Calculated properties

Within HISS + transition-state theory with a kT/h prefactor, a dangling bond on Si bonded to two C and one O, near the interface between SiO$_2$ and the underlying 3C-SiC(001) (0.8 Å into the 3C-SiC from interface 1, total charge +1, reaction: Si-H + H on an anion → bare Si + H2) (remark: one path at one site in one model; a higher saddle may be missing; the same calculation in HSE06 missed its lab check) is found to have a log10 of the ZPE-corrected forward rate constant in s⁻¹ at 125 °C of -2.9, a log10 of the ZPE-corrected forward rate constant in s⁻¹ at 400 °C of 3.8, a log10 of the ZPE-corrected reverse rate constant in s⁻¹ at 125 °C of -0.8 and a log10 of the ZPE-corrected reverse rate constant in s⁻¹ at 400 °C of 5.0.
polar orthorhombic (Pca21) ZrO2 with Nd on 6.25% of the cation sites and compensating vacancies on 1.56% of the O sites (clamped to the polar phase's (001) plane at -2% biaxial strain, in its own lowest orientation, one quasi-random Zr30Nd2O63 cell) was studied in r²SCAN+rVV10, where its mean atomic charge of Nd from Bader analysis equals 2.20 e, its mean atomic charge of Zr from Bader analysis equals 2.68 e and its mean atomic charge of O from Bader analysis equals -1.35 e.
Nb5/Cu(100) (lowest form found, unreacted with the surface) was studied in RPBE (remark: the same calculation in r2SCAN+rVV10 missed its lab check), where its energy gain per atom on clustering of isolated adatoms (positive if clustering is favorable) equals 1.80 eV, its E$_{detach}$ (one atom to an isolated adatom) equals 1.59 eV, its per-atom energy with the bulk metal as zero equals 1.36 eV, its E$_b$/n relative to isolated gas-phase atoms (positive = bound) equals 5.03 eV and its splitting energy into 3-atom + 2-atom adsorbed clusters equals 1.84 eV.
H interstitial defect in a low-density amorphous InGaZnO$_4$ network (5.53 g cm⁻³) (168-atom sample no. 7) was studied in DD-PBE0 + transition-state theory with r²SCAN prefactors (remark: a learned potential made the glass; the activation energy is too high, to judge by measurements), where its log10 D$_{eff}$ [cm²/s] (T = 100 °C, E$_F$ = CBM, trapping at q = -1) equals -21.9, its log10 D$_{eff}$ [cm²/s] (T = 200 °C, E$_F$ = CBM, trapping at q = -1) equals -17.4, its log10 D$_{eff}$ [cm²/s] (T = 300 °C, E$_F$ = CBM, trapping at q = -1) equals -14.5 and its log10 D$_{eff}$ [cm²/s] (T = 400 °C, E$_F$ = CBM, trapping at q = -1) equals -12.4.
A gain peak (mostly the symmetric Ge-H stretch of GeH3 bonded to Ge) in the infrared difference spectrum (after less before, reacting groups only, field normal to the surface, 20 cm-1 line width) of the step Ge2H6(g) → GeH3* + GeH3* (at the two atoms of one dimer (bare Si and bare Ge)) on otherwise H-covered Si(001)-2×1 (2.4 nm² cell) was studied in r²SCAN+rVV10 (remark: not checked against measurements; the product may have lower forms), where its IR band strength gained per cell, quoted for a single line with the same peak height equals 58 km/mol.
Within r²SCAN+rVV10, a surface Zn atom (bonded to 3 O, and to O of the adsorbate; level with the adsorbate-free surface's top heavy atom) beside reacted acetic acid (split into C2H3O2 (on Zn) and H (on O)) on bare wurtzite ZnO(10-10) (coverage 0.75 per nm²) (remark: other products may be lower) is found to have a shortest Zn–O bond of 1.93 Å, a largest bond length d(Zn–O) of 2.07 Å and a substrate–adsorbate bond distance d(Zn–O) of 1.93 Å.
Within harmonic transition-state theory on rev-vdW-DF2, the reaction Ru(cymene)(chd)* → Ru(cyclo[C(CH(CH3)2)CHCHC(CH2)CHCH])(chd)* + H* on Ru(0001) precovered with 5.7 CO per nm² (1.59 nm² cell, chd: 1,3-cyclohexadiene, cymene: p-cymene) (remark: this method missed its lab check on clean surfaces' barriers; may be too fast, as any rise to the separated fragments isn't counted) is found to have a log10 of the forward rate constant in s⁻¹ at 200 °C of 9.7, a log10 of the forward rate constant in s⁻¹ at 300 °C of 10.3 and a log10 of the forward rate constant in s⁻¹ at 400 °C of 10.8.
Within HISS, As$_\text{Si}$-V$_\text{Si}$ in 4H-SiC (on the quasi-cubic site of Si and the quasi-cubic site of Si, net spin 2 μB at charge -1 and 1 μB at charge -2) (remark: the spin is unsure; such values missed their lab check) is found to have a vertical photoluminescence energy for electron capture at charge -1 of 0.56 eV, a vertical absorption energy for exciting an electron from the defect at charge -2 to the conduction band of 1.44 eV, a vertical photoluminescence energy for hole capture at charge -2 of 2.24 eV and a Franck-Condon photoionization energy for hole release from charge -1 of 3.12 eV.
The B step (close-packed, with a triangular microfacet) on the (111) surface of Ni in Fm-3m (unreconstructed, one layer high, from the vicinal (775) surface with terraces 13.4 Å wide) was studied in LDA on rescaled PBEsol geometries (remark: the same calculation in r2SCAN+rVV10 missed its lab check), where its ledge formation energy per edge repeat unit equals 443 meV and its formation energy per unit length of step edge equals 182.8 meV/Å.
gaseous Ti(OH)3 (name: trihydroxotitanium) was studied in G0W0@ωB97X-D3(BJ)//ωB97X-D3(BJ) (remark: not checked against measurements), where its electron binding energy of occupied level 1, numbered downward from the highest with degenerate levels taken together equals 7.7 eV, its electron binding energy of occupied level 2, numbered downward from the highest with degenerate levels taken together equals 11.4 eV, its electron binding energy of occupied level 3, numbered downward from the highest with degenerate levels taken together equals 11.7 eV, its electron binding energy of occupied level 4, numbered downward from the highest with degenerate levels taken together equals 12.1 eV, its electron binding energy of occupied level 5, numbered downward from the highest with degenerate levels taken together equals 16.5 eV and its electron binding energy of occupied level 6, numbered downward from the highest with degenerate levels taken together equals 17.0 eV.
An I$_\text{S}$ center in cubic Zn$_4$SeS$_3$ in #215 (an ordered alloy) was studied in r²SCAN with HSE06 band edges + a hydrogenic model with r²SCAN's band mass (remark: the host's gap may be too narrow; this method missed its lab check), where its (+/0) level relative to the valence band maximum equals 3.00 eV and its (+/0) level's depth below the conduction band minimum equals 0.03 eV.
Zn$_\text{Ga}$-V$_\text{As}$ in zinc-blende GaAs in #216 (charge 0, atom: As with 1 Zn at 2.38 Å and 3 Ga at 2.43 to 2.45 Å, 2.4 Å from the defect) was studied in r2SCAN (remark: the vacancy's electrons may be shared out unevenly), where its ground-state Bader charge of As equals -0.69 e and its Δq$_{Bader}$(As) relative to the pristine bulk equals -0.02 e.